Calculated properties

orthorhombic CrMn2C2 (space group Pnma) / GGA-PBE / largest site-resolved magnetic moment: 1.09 μ_B / magnetization: 0.00 T / magnitude of the spin polarisation P at the Fermi energy: 0.0 % / energy gain of the FM state over the most stable alternative spin configuration: -6 meV per magnetic atom
tetragonal SrLaNiO4 (space group I4mm) / r2SCAN+rVV10 (remark: the magnetic order is undecided) / largest site-resolved magnetic moment: 0.98 μ_B / magnetization: 0.00 T / magnitude of the spin polarisation P at the Fermi energy: 0.0 % / energy gain of the FM state over the most stable alternative spin configuration: -1 meV per magnetic atom
Ce2MoTcSi2 (space group P-4m2) / GGA-PBE / largest site-resolved magnetic moment: 0.13 μ_B / magnetization: 0.03 T / magnitude of the spin polarisation P at the Fermi energy: 13 % / energy gain of the FM state over the most stable alternative spin configuration: 0.0 meV per magnetic atom
Sr2EuWO6 (space group P21/c) / r²SCAN / largest site-resolved magnetic moment: 6.47 μ_B / magnetization: 0.56 T / magnitude of the spin polarisation P at the Fermi energy: 100 % / energy gain of the FM state over the most stable alternative spin configuration: 9 meV per magnetic atom
trigonal VBr2 (space group P312) / r2SCAN+U / largest site-resolved magnetic moment: 2.62 μ_B / magnetization: 0.15 T / energy gain of the FM state over the most stable alternative spin configuration: -72 meV per magnetic atom
monoclinic KLaNbMoO6 (space group C2/c) / r²SCAN / largest site-resolved magnetic moment: 1.36 μ_B / magnetization: 0.00 T
monoclinic AgMnF4 (space group P2_1/c) / r2SCAN+rVV10 / largest site-resolved magnetic moment: 3.26 μ_B / magnetization: 0.60 T / energy gain of the FM state over the most stable alternative spin configuration: 1 meV per magnetic atom
cubic CrMn (space group Pm-3m) / r²SCAN / largest site-resolved magnetic moment: 3.72 μ_B / magnetization: 0.30 T / magnitude of the spin polarisation P at the Fermi energy: 2 %